Calculated properties

PBEsol run on HgZnSeTe [R3m] finished: lattice constant a = 4.290 Å, lattice constant c = 21.34 Å, density = 6.919 g/cm³, mean distance to the nearest neighbour = 2.593 Å